DFT results

crystal; symmetry; case; theory; remark; result
Ba2PtCu; R3m; -; r2SCAN+rVV10; -; V/N 35.9 A^3/atom
La4SiO8; Pnma; Zr on La's site, site 4c at 0.01 0.25 0.01, in the growth that favours it most; r2SCAN with HSE06 band edges; -; "defect formation energy ΔHD,q (q = +1, EF = EV) -2.93 eV; defect formation energy ΔHD,q (q = 0, EF = EV) 1.75 eV; defect formation energy ΔHD,q (q = -1, EF = EV) 6.60 eV; defect formation energy ΔHD,q (q = -2, EF = EV) 11.82 eV; defect formation energy ΔHD,q (q = -3, EF = EV) 17.28 eV"
Ba2SrSnSe4; P2/m; (001)-oriented surface, half a layer of BaSn termination above 2 Se, from the bulk band edges; r2SCAN+rVV10; -; VBM depth below vacuum 3.20 eV
PuNi3-type YIr3; -; (01-12)-oriented surface, 3 Ir termination above Y; r2SCAN; -; surface formation energy 2.14 J m-2
Sr2MgBiSb; Cmc21; (100)-oriented surface, Sr2MgBiSb termination above Sr2MgBiSb, from the bulk band edges; HSE06; -; VBM depth below vacuum 4.05 eV
Ag2SnTeSe2; Cmc21; Al on the Sn site (Al_Sn); HSE06; -; "acceptor ionization energy (0/1-) 0.07 eV; acceptor level (0/1-) below Ec 0.68 eV"
La2NiAgZn; P21/m; (001)-oriented surface, LaAg termination above Zn; r2SCAN; -; isotropic part of the surface stress tensor (positive for tension) 0.5 N/m
Ba3Hf2O7; I4/mmm; Hf vacancy (V_Hf); r2SCAN with HSE06 band edges; -; "ZPL position for electron capture by a center of charge -3 3.18 eV; lattice reorganization energy λ (e⁻ capture, initial q = -3) 0.86 eV; mean phonon energy ħω for electron capture at q = -3 37 meV; S (Huang–Rhys, lower bound) for e⁻ capture at q = -3 23.0; classical nonradiative multiphonon (NMP) barrier for electron capture in charge state -3 1.57 eV; luminescence peak if a centre of charge -3 captures an electron radiatively 2.32 eV"
HgBeSe2; Pna21; native Hg interstitial (Hg_i); r2SCAN with HSE06 band edges; -; "number of unpaired electrons per defect of charge +2 0.00; number of unpaired electrons per defect of charge +1 1; number of unpaired electrons per defect of charge 0 0.00; number of unpaired electrons per defect of charge -1 1"
SnTe (stannous telluride); Pnma; (001)-oriented surface, Sn termination above Te; r2SCAN+rVV10; -; isotropic part of the surface stress tensor (positive for tension) 0.6 N/m
α-Al2O3; R-3c; C on O's site next to C on O's site; PBE0; "C_O–C_O(-4) may not be converged; a level of C_O–C_O may be missing"; Eb (> 0 is attractive) for C_O²⁻ + C_O²⁻ ⇌ (C_O–C_O)⁴⁻ -0.28 eV
KAsF6 (potassium hexafluoroarsenate(V)); R-3m; (10-10)-oriented surface, F (out of 3 F) termination above 2 F (out of 3 F) and KAs, from the bulk band edges; r2SCAN; -; E_vac − E_CBM 3.70 eV